vdW-DF2 gives Ba2O [P4/nmm, #129] a volume of 42.5 Å³ per atom.